Simulation summary

Task: estimate the HSE06 on r2SCAN+rVV10 geometries result for a free-standing (111) film of 2 cation layers cut from monoclinic (P21/c) HfO2 (with 4 H2O taken up on each face per 49 Å² cell) (remark: not checked against measurements; sensitive to the arrangement of H).
Answer: magnitude of the vacuum potential step across the slab 0.01 eV and Δ(E_vac − E_VBM) relative to the bare film (bulk VBM, mean of the two faces) -0.93 eV

Q: What does PBEsol on r2SCAN+rVV10 geometries give for a free-standing ZrO₂ slab (parent phase: antipolar orthorhombic Pbca, orientation: (011), cation layers: 8) (planes indexed using lattice constants 10.1, 5.3, 5.1 Å, after adsorption of 6 H₂O on each face of the 74 Å² cell) (remark: not checked against measurements; sensitive to the arrangement of H)?
A: The magnitude of the vacuum potential step across the slab is 0.01 eV.